At the PBE level, CrNBr (space group Cmmm) (at 6 GPa) (remark: doubtful) shows a max. atomic spin moment ms of 1.976 μB.

At the LDA level, Mn₂SeTe (space group #21) (+2% [001] uniaxial strain) shows a max. atomic spin moment ms of 4.410 μB.

At the r2SCAN level, CoAs₃O₉ (space group #9) shows a max. atomic spin moment ms of 3.090 μB.

At the PBE+U level, ZnMn2O4 (space group I41/amd) (+2.4% uniaxial strain along [001]) (remark: not the ground state) shows a max. atomic spin moment ms of 3.785 μB.

According to r2SCAN, LaTiO₃ (lanthanum titanium oxide) (space group #164) has a max. atomic spin moment ms of 0.000 μB. Measurements on LaTiO3 (orthorhombic, Pnma) find an ordered moment of 0.46 μB (for Ti).

According to HSEsol, VReTe₄ (vanadium rhenium telluride) (space group #187) (P = 0.5 GPa) has a max. atomic spin moment ms of 1.781 μB.

According to optB86b-vdW, the Mn-Ir-Pd compound Mn₂IrPd (space group #123) has a max. atomic spin moment ms of 3.239 μB.

According to PBE+U, PtMnFeO₄ (platinum manganese iron oxide) (space group #74) has a max. atomic spin moment ms of 4.550 μB.